Computed values

r2SCAN+U gives CeBiO2Cl2 (P4mm) a volume of 18.9 Å3/atom.
r2SCAN+rVV10 predicts that C₁₀H₁₂N₄O₄ (P2₁) has a volume of 8.4 Å3/atom.
r²SCAN gives LaPdGe₃ (P2/m) a volume of 20.9 Å3/atom.
r²SCAN gives BaIrGa₂ (Cmcm) a volume of 23.3 Å3/atom.
r²SCAN predicts that Zr₂NiGa₂ (C2/m) has a volume of 17.2 Å3/atom.
r2SCAN+rVV10 predicts that SbAs₂Se₆ (C2/c) has a volume of 25.3 Å3/atom.
r²SCAN predicts that Ca₃Cu₉Al₂ (Immm) has a volume of 17.1 Å3/atom.
r²SCAN predicts that CePdSb₂ (P4/nmm) has a volume of 24.9 Å3/atom.